Computed values

1. SrCaZnP2 in Cmc2_1, #36: r²SCAN r2SCAN Eg w/o SOC 0.61 eV
2. V2Co3Ga in Cmmm, #65: r²SCAN occupation n_3d per V atom 3.9, band center ε_3d − EF of occupied V states -2.31 eV, occupation n_3d per Co atom 7.8, band center ε_3d − EF of occupied Co states -2.61 eV, occupation n_4s per Ga atom 1.2, band center ε_4s − EF of occupied Ga states -7.66 eV
3. Sc4CSb2N in P-3m1, #164: r²SCAN magnetic moment 0.00 μB per atom
4. W2NiIr in Pmmm: r²SCAN absorptive part of the interband relative permittivity at 3 eV 23, absorptive part of the interband relative permittivity at 5 eV 14
5. Cr2IrTe6 in C2/m, #12: r2SCAN+rVV10 resistivity–mean free path product along the worst axis 71.0 ×10⁻¹⁶ Ω m²
6. La4PtAu3 in Pmm2: r²SCAN stiffness coefficient c11 95.0 GPa, stiffness coefficient c12 60.2 GPa, stiffness coefficient c13 57.1 GPa, stiffness coefficient c22 101 GPa, stiffness coefficient c23 68.8 GPa, stiffness coefficient c33 104 GPa
7. FeRh18Zn10B8 in P4/mbm: r²SCAN nearest-neighbour Rh–B distance 2.10 angstrom, dNN(Zn–Zn) 2.53 angstrom, nearest-neighbour Fe–Rh distance 2.56 angstrom, nearest-neighbour Rh–Zn distance 2.57 angstrom, nearest-neighbour Zn–B distance 2.57 angstrom
8. BaSn2Bi in Cmcm, #63: r2SCAN+rVV10 principal EFG component Vzz at the Bi site 64.7 ×10²¹ V/m², electric field gradient asymmetry η at the bismuth nucleus 0.58, modulus of the bismuth nuclear quadrupole coupling e²Qq/h 660 MHz, highest-frequency Bi NQR line 107 MHz